{"formula": "orthorhombic TiIrRhPt", "sg": "#47", "case": "ε_[100] = -3%, uniaxial", "xc": "DFT-r2SCAN", "d_max from Pt to its first coordination shell [Å]": 2.773, "average transverse strain [%]": 1.032}
{"formula": "MoPt2-type WPt2", "case": "at a pressure of 4 GPa", "xc": "DFT-r2SCAN", "d_max from Pt to its first coordination shell [Å]": 2.800, "(V − V_0)/V_0 [%]": -1.230}
{"formula": "monoclinic PtAu5", "sg": "#12", "case": "at a pressure of 12 GPa", "xc": "DFT-r2SCAN", "d_max from Pt to its first coordination shell [Å]": 2.859, "(V − V_0)/V_0 [%]": -5.833}
{"formula": "MoPt2-type VPt2", "sg": "#71", "xc": "DFT-r2SCAN", "d_max from Pt to its first coordination shell [Å]": 2.842}
{"formula": "orthorhombic Pt4AgTiCu4", "sg": "#47", "case": "at a pressure of 5 GPa", "xc": "DFT-r2SCAN", "d_max from Pt to its first coordination shell [Å]": 2.838, "(V − V_0)/V_0 [%]": -2.441}
{"formula": "orthorhombic Nb4Mo3Pt", "sg": "#47", "case": "biaxial ε_∥ = +3%, (001) plane", "xc": "DFT-r2SCAN", "d_max from Pt to its first coordination shell [Å]": 3.358, "strain perpendicular to the (001) plane [%]": -2.998}
{"formula": "TiPt4Al", "sg": "Cmmm", "xc": "DFT-r2SCAN", "d_max from Pt to its first coordination shell [Å]": 3.012}
{"formula": "orthorhombic MgScPt", "sg": "#63", "case": "biaxial ε_∥ = -3%, (001) plane", "xc": "DFT-r2SCAN", "d_max from Pt to its first coordination shell [Å]": 2.992, "strain perpendicular to the (001) plane [%]": 3.437}
{"formula": "AuCd-type NbPt", "case": "ε_[001] = +1.6%, uniaxial", "xc": "DFT-r2SCAN", "d_max from Pt to its first coordination shell [Å]": 2.934, "average transverse strain [%]": -0.418}
{"formula": "orthorhombic SrPtO3", "sg": "#74", "case": "biaxial ε_∥ = -2%, (100) plane", "xc": "DFT-HSE06", "d_max from Pt to its first coordination shell [Å]": 2.017, "strain perpendicular to the (100) plane [%]": 1.762}